Compound & Space group & System & Theory & Remark & Result \\
\hline
BaSr2In4O9 & R32 & - & r2SCAN meta-GGA & - & static k value 19 \\
Ba₃Sr₃As₂PBr₃ & Cm, no. 8 & - & r2SCAN meta-GGA & - & unit cell dimension a 8.030 Å; cell length b 13.91 Å; lattice parameter c 8.108 Å; theoretical density 4.256 g/cm3; mean nearest-neighbour distance 3.167 Å; β (conventional cell) 109.3 deg \\
K₂TlAsCl₆ & R3, no. 146 & under biaxial strain of -0.8% in the (11-20) plane & HSE06 hybrid DFT & - & calculated E_g 3.1 eV \\
SrAl₄ & I4/mmm, no. 139 & - & AM05 & doubtful & electronic density of states near the Fermi level (within about 0.2 eV) 0.404 states/eV per atom \\
GaB₂P₂Sb & P3m1, no. 156 & P = 20 GPa & r2SCAN meta-GGA & - & V/N 14 Å³/atom \\
BaMgAg₂Si & I-4m2, no. 119 & - & HSE06 hybrid DFT & - & C33 64.18 GPa; C44 22.55 GPa; Voigt-Reuss-Hill Poisson ratio ν_VRH 0.347; v_L (polycrystal) 3.537 km s⁻¹; transverse wave speed c_T in a polycrystalline solid 1.710 km s⁻¹; Θ_D (elastic) 198.2 K \\
Sm₆IrO₁₂ & R-3, no. 148 & - & r2SCAN meta-GGA & doubtful: the cell isn't fully relaxed & total magnetic moment per atom 1.4 μB per atom \\
La₂OTe₂ & Ibam, no. 72 & - & MACE-MPA-0 (machine-learned potential) & - & compression modulus 56 GPa \\
CdCuOS & P4/nmm, no. 129 & under biaxial strain of -1.5% in the (100) plane & optB88-vdW & - & V/N 16 Å³/atom \\
Bi₂ScAlO₆ & R3, no. 146 & - & TM & - & mixing enthalpy with respect to R3c BiAlO₃ and R3c BiScO₃ 9.171 meV per atom \\
Ti₂Ni₃Pd₃ & C222, no. 21 & - & HISS & - & V/N 13 Å³/atom \\
Hf₂PtNi & Amm2, no. 38 & - & HSE06 hybrid DFT & - & calculated E_g 0.0 eV \\